DFT results

Formula & Symmetry & Case & Functional & Remark & Binding energy of interstitial Ar to the vacancy (positive if they attract, without zero-point energy) [eV] & Binding energy of interstitial Ar to the vacancy (positive if they attract, with zero-point energy from r2SCAN) [eV] \\
\hline
cubic RuSi (ruthenium monosilicide) & Pm$\bar{3}$m, #221 & Ar trapped at a vacancy of Ru, Ar next to 8 Si and 6 Ru & PBEsol on rescaled r²SCAN geometries & not checked against measurements; the small cell strains the interstitial, raising its energy & 5.37 & 5.39 \\
cubic RhAl (rhodium aluminide) & Pm$\bar{3}$m, #221 & Ar trapped at a vacancy of Al, Ar next to 8 Rh and 6 Al & PBEsol on rescaled r²SCAN geometries & not checked against measurements; the small cell strains the interstitial, raising its energy & 6.96 & 6.97 \\
orthorhombic RhSi (rhodium silicide) & Pnma, #62 & Ar trapped at a vacancy of Si, Ar next to 6 Rh and 4 Si & PBEsol on rescaled r²SCAN geometries & not checked against measurements; the small cell strains the interstitial, raising its energy & 4.69 & 4.69 \\